Calculated properties

When the (310) surface of Ta8W in I4/mmm is calculated with r2SCAN+rVV10, the vacuum work function is 4.14 eV. When the (310) Ti$_{5}$N$_{2}$ surface in C2/c, No. 15 is calculated with PBEsol, the vacuum work function is 3.67 eV. When the (112) surface of PdInSb in P42/mmc is calculated with r2SCAN, the vacuum work function is 4.47 eV. We ran r2SCAN on the (130) Zr$_{3}$P surface in P4$_{2}$/n, No. 86 and found that its vacuum work function is 3.43 eV. When the (112) SrAuIn$_{2}$ surface in Cmcm, No. 63 is calculated with r2SCAN, the vacuum work function is 3.49 eV. We ran LDA on the (01$\bar{1}$2) Na$_{6}$PdSn$_{2}$ surface in R$\bar{3}$m, No. 166 and found that its vacuum work function is 2.86 eV. When the (10-2) surface of Ti3W in P21/m is calculated with r2SCAN, the vacuum work function is 3.32 eV. We ran r2SCAN on the (100) surface of Ag2C3S3 in P-1 and found that its vacuum work function is 5.43 eV. We ran r2SCAN+rVV10 on the (10$\bar{1}$2) TlSc$_{3}$N$_{2}$ surface in P6$_{3}$/mmc, No. 194 and found that its vacuum work function is 3.22 eV. When the (311) surface of rock-salt InAs in Fm-3m is calculated with r2SCAN, the vacuum work function is 4.75 eV. In the lab, InAs (zincblende, F-43m) shows a work function of 4.55 eV. When the (210) YNiSn surface in Pnma, No. 62 (nonmagnetic calculation) is calculated with r2SCAN, the vacuum work function is 3.62 eV. When the (0001) surface of Co3Ga2Al2 in R-3m is calculated with r2SCAN, the vacuum work function is 5.05 eV. When the (110) Cu$_{2}$BeGeTe$_{4}$ surface in I$\bar{4}$, No. 82 is calculated with r2SCAN+rVV10, the vacuum work function is 5.20 eV. When the (110) Mn$_{4}$FeAl$_{5}$ surface in P4/mmm, No. 123 is calculated with r2SCAN, the vacuum work function is 4.53 eV. We ran r2SCAN on the (10-12) surface of YPd2Al in P63/mmc and found that its vacuum work function is 3.70 eV. When the (111) surface of TaGa in Cmcm is calculated with r2SCAN, the vacuum work function is 4.77 eV.